In experiments on unstrained HfSiO4 (tetragonal, I41/amd), the density is 7 g/cm³ (298 K).
Q: What does DFT (PBE) give for hafnium(IV) silicate (Ima2, no. 46) (uniaxial strain ε = -1% along [100])?
A: The unit cell dimension a is 5.532 angstrom, the b-axis lattice constant is 10.12 angstrom, the cell length c is 10.87 angstrom, the density is 2.954 g/cm3, the mean nearest-neighbour (NN) spacing is 1.727 angstrom and the shortest Hf–X distance (X in the first shell) is 1.916 angstrom.

Task: estimate the DFT (PBE) result for W2MoO9 (Cmmm, no. 65) (-1% equibiaxial strain in (001)).
Answer: unit cell dimension a 7.385 angstrom, b-axis lattice constant 12.76 angstrom, cell length c 3.834 angstrom, density 5.585 g/cm3, mean nearest-neighbour (NN) spacing 1.905 angstrom and shortest Mo–X distance (X in the first shell) 1.896 angstrom

Q: What does DFT (PBEsol) give for Mn2Pt3Ni3 (P4mm)?
A: The unit cell dimension a is 3.755 angstrom, the cell length c is 7.236 angstrom, the density is 14.18 g/cm3, the mean nearest-neighbour (NN) spacing is 2.537 angstrom, the shortest Mn–X distance (X in the first shell) is 2.474 angstrom and the maximum first-shell Mn–neighbour separation r_max is 2.756 angstrom.

Task: estimate the DFT (PBEsol) result for PdNi3Ge4 (Pm, no. 6) (-2.4% equibiaxial strain in (010)).
Answer: unit cell dimension a 5.327 angstrom, b-axis lattice constant 3.565 angstrom, cell length c 5.726 angstrom, density 8.751 g/cm3, mean nearest-neighbour (NN) spacing 2.353 angstrom and shortest Ni–X distance (X in the first shell) 2.289 angstrom

Task: estimate the DFT (PBE) result for AgCuNiSn (F-43m, no. 216).
Answer: unit cell dimension a 6.297 angstrom, density 9.281 g/cm3 and mean nearest-neighbour (NN) spacing 2.727 angstrom

Task: estimate the PBE+D3(BJ) result for Ti2Pt3Se10 (P-3m1) (-0.5% biaxial strain in the (11-20) plane).
Answer: unit cell dimension a 3.663 angstrom, cell length c 26.25 angstrom, density 7.976 g/cm3, mean nearest-neighbour (NN) spacing 2.530 angstrom, shortest Ti–X distance (X in the first shell) 2.571 angstrom and maximum first-shell Ti–neighbour separation r_max 2.593 angstrom

Experiment gives ZnO (F-43m) a = 4.47 Å (zinc-blende). Experiment gives ZnO (phase not stated) a density of 5.68 g/cm³ (single crystal, hexagonal, class 6mm).
Q: What does DFT (PBEsol) give for ZnO (F-43m)?
A: The unit cell dimension a is 4.550 angstrom, the density is 5.737 g/cm3 and the mean nearest-neighbour (NN) spacing is 1.970 angstrom.

In the lab, MgO (periclase, cubic, Fm-3m) shows a density of 3.6 g/cm³.
Q: What does DFT (PBE) give for B4 magnesium monoxide?
A: The unit cell dimension a is 3.312 angstrom, the cell length c is 5.112 angstrom, the density is 2.756 g/cm3, the mean nearest-neighbour (NN) spacing is 1.990 angstrom and the minimum distance from Mg to any other atom is 1.990 angstrom.

Task: estimate the DFT (PBEsol) result for Ti2W2Cu (Cm, no. 8) (uniaxial strain ε = +2% along [010]).
Answer: unit cell dimension a 9.505 angstrom, b-axis lattice constant 3.299 angstrom, cell length c 6.721 angstrom, density 11.57 g/cm3, mean nearest-neighbour (NN) spacing 2.657 angstrom and shortest Ti–X distance (X in the first shell) 2.674 angstrom

Task: estimate the DFT (PBEsol) result for a sheet of Bi5SbSeTe8.
Answer: unit cell dimension a 4.298 angstrom, b-axis lattice constant 22.39 angstrom, mean nearest-neighbour (NN) spacing 3.039 angstrom, thickness t measured between outermost atomic centres 7.478 angstrom, shortest Sb–X distance (X in the first shell) 2.951 angstrom and maximum first-shell Sb–neighbour separation r_max 3.151 angstrom

Q: What does DFT (r2SCAN) give for ordered NbAs0.75P0.25 (Cm, no. 8)?
A: The unit cell dimension a is 12.18 angstrom, the b-axis lattice constant is 3.433 angstrom, the cell length c is 6.848 angstrom, the density is 7.582 g/cm3 and the mean nearest-neighbour (NN) spacing is 2.577 angstrom.

Task: estimate the DFT (PBEsol) result for MnNiB2P2 (Pm, no. 6) (-2.4% equibiaxial strain in (010)).
Answer: unit cell dimension a 4.382 angstrom, b-axis lattice constant 3.081 angstrom, cell length c 4.851 angstrom, density 5.287 g/cm3, mean nearest-neighbour (NN) spacing 1.991 angstrom and shortest P–X distance (X in the first shell) 1.925 angstrom

Task: estimate the DFT (r2SCAN) result for GeSi2O6 (C222).
Answer: unit cell dimension a 5.118 angstrom, b-axis lattice constant 9.016 angstrom, cell length c 5.650 angstrom, density 2.864 g/cm3, mean nearest-neighbour (NN) spacing 1.622 angstrom and shortest Si–X distance (X in the first shell) 1.606 angstrom

Task: estimate the DFT (r2SCAN) result for HfTiTa2Si8 (Pm, no. 6) (-3.6% equibiaxial strain in (001)).
Answer: unit cell dimension a 6.879 angstrom, b-axis lattice constant 3.456 angstrom, cell length c 7.491 angstrom, density 7.787 g/cm3, mean nearest-neighbour (NN) spacing 2.452 angstrom and shortest Ti–X distance (X in the first shell) 2.506 angstrom

Task: estimate the r²SCAN+rVV10 result for GeSb2S4 (R3m) (-1% uniaxial strain along [0001]).
Answer: unit cell dimension a 3.842 angstrom, cell length c 38.02 angstrom, density 4.555 g/cm3, mean nearest-neighbour (NN) spacing 2.641 angstrom, shortest Sb–X distance (X in the first shell) 2.642 angstrom and maximum first-shell Sb–neighbour separation r_max 2.897 angstrom

Task: estimate the DFT (PBEsol) result for GaIn5N6 (P3m1, no. 156) (uniaxial strain ε = +1.2% along [0001]).
Answer: unit cell dimension a 3.468 angstrom, cell length c 17.16 angstrom, density 6.762 g/cm3, mean nearest-neighbour (NN) spacing 2.103 angstrom, shortest N–X distance (X in the first shell) 1.938 angstrom and maximum first-shell N–neighbour separation r_max 2.190 angstrom

Q: What does PBE+U give for EuCr4Tl8 (I4/mmm)?
A: The unit cell dimension a is 10.45 angstrom and the cell length c is 5.927 angstrom.

Task: estimate the DFT (PBEsol) result for Sc3NiSi3 (C2/m) (-4.5% biaxial strain in the (001) plane).
Answer: unit cell dimension a 9.291 angstrom, b-axis lattice constant 3.767 angstrom, cell length c 13.00 angstrom, density 4.281 g/cm3, mean nearest-neighbour (NN) spacing 2.452 angstrom and shortest Ni–X distance (X in the first shell) 2.231 angstrom

Task: estimate the rev-vdW-DF2 result for WTaSe2Te2 (P-6m2, no. 187).
Answer: unit cell dimension a 3.487 angstrom, cell length c 13.48 angstrom, density 9.103 g/cm3 and mean nearest-neighbour (NN) spacing 2.673 angstrom

Task: estimate the PBE+D3(BJ) result for V2PAsS6 (Cm, no. 8).
Answer: unit cell dimension a 5.977 angstrom, b-axis lattice constant 10.65 angstrom, cell length c 6.452 angstrom, density 3.433 g/cm3, mean nearest-neighbour (NN) spacing 2.233 angstrom and angle between the a and c axes of the conventional cell 109.6 deg

Q: What does DFT (PBE) give for Zr3Fe2SiP2 (Cmcm, no. 63)?
A: The unit cell dimension a is 3.785 angstrom, the b-axis lattice constant is 10.03 angstrom and the cell length c is 12.76 angstrom.

Q: What does DFT (PBE) give for RuCo2NiSi8 (R3m) (-2% uniaxial strain along [0001])?
A: The unit cell dimension a is 3.833 angstrom, the cell length c is 37.89 angstrom, the density is 5.191 g/cm3, the mean nearest-neighbour (NN) spacing is 2.308 angstrom, the shortest Co–X distance (X in the first shell) is 2.246 angstrom and the maximum first-shell Co–neighbour separation r_max is 2.348 angstrom.

Task: estimate the DFT (PBE) result for Dy4Ni9Si5 (R-3m, no. 166).
Answer: unit cell dimension a 5.173 angstrom and cell length c 33.70 angstrom

Task: estimate the DFT (PBEsol) result for In2GaAlO6 (R3).
Answer: unit cell dimension a 5.236 angstrom, cell length c 13.76 angstrom, density 6.440 g/cm3, mean nearest-neighbour (NN) spacing 1.977 angstrom, shortest In–X distance (X in the first shell) 2.081 angstrom and maximum first-shell In–neighbour separation r_max 2.287 angstrom